{"formula": "hafnium titanium tungsten silicide (HfTiWSi6)", "sg": "#3", "xc": "MS-PBEl", "remark": "doubtful: it includes the strain energy of another functional's geometry", "formation energy [eV per atom]": -0.4}
{"formula": "InGa2PBi2", "sg": "#119", "xc": "HSE06", "formation energy [eV per atom]": -0.1}
{"formula": "chalcopyrite silver indium selenide", "sg": "#122", "xc": "r2SCAN+SOC", "formation energy [eV per atom]": -0.5, "measured": "formation enthalpy -241.8 kJ/mol"}
{"formula": "strontium aluminum arsenide (Sr3Al2As4)", "sg": "#12", "xc": "HSE06", "formation energy [eV per atom]": -1.1}
{"formula": "CuAu2AsTe4", "sg": "I-42m", "xc": "r2SCAN+SOC", "formation energy [eV per atom]": 0.0}
{"formula": "francium lutetium fluoride (Fr3LuF6)", "sg": "#87", "xc": "r²SCAN", "formation energy [eV per atom]": -3.5}
{"formula": "NbTe2H", "sg": "#160", "xc": "RPA@r2SCAN", "formation energy [eV per atom]": -0.5}
{"formula": "Y-La compound YLa", "sg": "#187", "xc": "HSE06", "remark": "doubtful: it includes the strain energy of another functional's geometry", "formation energy [eV per atom]": 0.0}
{"formula": "TiPt2S3Se3", "sg": "#156", "xc": "optB88-vdW", "formation energy [eV per atom]": -0.7}
{"formula": "CaCu4Bi2", "sg": "R-3m", "xc": "r²SCAN", "formation energy [eV per atom]": -0.1}
{"formula": "chalcopyrite MgSnAs2", "xc": "vdW-DF3-opt2", "formation energy [eV per atom]": -0.3}
{"formula": "CuC2N2Se2", "sg": "P-1", "xc": "r2SCAN+D3(BJ)", "formation energy [eV per atom]": 0.3}